{"compound": "AlGa3As4", "space_group": "R3m, no. 160", "system": "(11-20) face, 6.0-Å-thick slab", "method": "r2SCAN", "remark": "doubtful: it includes the strain energy of another functional's geometry", "surface energy per unit area [J m-2]": 0.80}
{"compound": "NbVO4", "space_group": "Imm2, no. 44", "system": "(100) face, 3.9-Å-thick slab", "method": "SevenNet-l3i5 (machine-learned potential)", "surface energy per unit area [J m-2]": 0.41}
{"compound": "WHfO4", "space_group": "P4/mmm, no. 123", "system": "(101) face, 5.8-Å-thick slab", "method": "PBE", "surface energy per unit area [J m-2]": 0.91}
{"compound": "Pd", "system": "(111) face, 6.7-Å-thick slab", "method": "PBEsol", "surface energy per unit area [J m-2]": 1.76, "lab value": "Pd (fcc, Fm-3m): mean surface energy = 2.1 J/m²"}
{"compound": "In5N4As", "space_group": "Imm2, no. 44", "system": "(100) face, 3.7-Å-thick slab", "method": "r2SCAN", "remark": "doubtful: it includes the strain energy of another functional's geometry", "surface energy per unit area [J m-2]": 0.80}
{"compound": "GeSb2Te4", "space_group": "R-3m, no. 166", "system": "(10-11) face, 3.7-Å-thick slab", "method": "PBE", "remark": "doubtful: it includes the strain energy of another functional's geometry", "surface energy per unit area [J m-2]": 0.30}
{"compound": "AlInP2", "space_group": "P-4m2, no. 115", "system": "(100) face, 6.0-Å-thick slab", "method": "r2SCAN", "surface energy per unit area [J m-2]": 0.92}
{"compound": "NaBiS2", "space_group": "Fdd2", "system": "(100) surface, 10.2 Å film", "method": "WC", "remark": "doubtful: it includes the strain energy of another functional's geometry", "surface energy per unit area [J m-2]": 0.53}
{"compound": "ZnMgO2", "space_group": "P3m1, no. 156", "system": "(11-20) face, 4.9-Å-thick slab", "method": "rigid-ion Morse (force field)", "surface energy per unit area [J m-2]": 1.27}
{"compound": "PbCdSeTe", "space_group": "R3m", "system": "(11-20) surface, 4.3 Å film", "method": "PBEsol", "surface energy per unit area [J m-2]": 0.21}
{"compound": "L12 MnPt3", "system": "(111) face, 9.1-Å-thick slab", "method": "PBE", "surface energy per unit area [J m-2]": 1.64}
{"compound": "thortveitite (Sc2Si2O7)", "space_group": "C2/m", "system": "(110) surface, 10.1 Å film", "method": "LDA", "surface energy per unit area [J m-2]": 1.16}
{"compound": "fcc Co", "system": "(111) face, 4.0-Å-thick slab", "method": "CHGNet 0.3.0 (machine-learned potential)", "surface energy per unit area [J m-2]": 1.37, "lab value": "Co (Fm-3m): mean surface energy = 1.95 J/m² (solid at melting point)"}
{"compound": "Al4InP5", "space_group": "R3m, no. 160", "system": "(11-20) face, 5.9-Å-thick slab", "method": "PET-OMAD-S+D3(BJ) (machine-learned potential)", "surface energy per unit area [J m-2]": 1.23}
{"compound": "MgZn2-type Re2Zr", "system": "(10-10) face, 4.6-Å-thick slab", "method": "PBE", "surface energy per unit area [J m-2]": 2.90}
{"compound": "SrCaOsH6", "space_group": "F-43m", "system": "(110) surface, 7.8 Å film", "method": "PET-OMAD-S (machine-learned potential)", "surface energy per unit area [J m-2]": 0.68}
{"compound": "WMo6", "space_group": "C2/m", "system": "(100) surface, 9.0 Å film", "method": "EAM (force field)", "surface energy per unit area [J m-2]": 2.51}
{"compound": "Ni2GeNb", "space_group": "Pmmn", "system": "(100) surface, 6.0 Å film", "method": "PBE", "surface energy per unit area [J m-2]": 1.83}
{"compound": "AlBAs2", "space_group": "R3m, no. 160", "system": "(11-20) face, 5.6-Å-thick slab", "method": "revPBE+D3(BJ)", "remark": "doubtful: it includes the strain energy of another functional's geometry", "surface energy per unit area [J m-2]": 1.09}
{"compound": "AlN", "system": "(10-10) face, 8.1-Å-thick slab", "method": "PBE", "surface energy per unit area [J m-2]": 2.09}
{"compound": "rocksalt ScN", "space_group": "Fm-3m, no. 225", "system": "(001) face, 8.9-Å-thick slab", "method": "PBEsol", "surface energy per unit area [J m-2]": 1.35}
{"compound": "CsCl-type HgLa", "system": "(110) face, 13.8-Å-thick slab", "method": "LDA", "remark": "doubtful: it includes the strain energy of another functional's geometry", "surface energy per unit area [J m-2]": 0.86}
{"compound": "gray As", "system": "(11-20) face, 17.1-Å-thick slab", "method": "PBEsol", "remark": "doubtful: it includes the strain energy of another functional's geometry", "surface energy per unit area [J m-2]": 0.82}
{"compound": "CaGeSi", "space_group": "R3m, no. 160", "system": "(11-20) face, 5.9-Å-thick slab", "method": "r2SCAN", "surface energy per unit area [J m-2]": 0.97}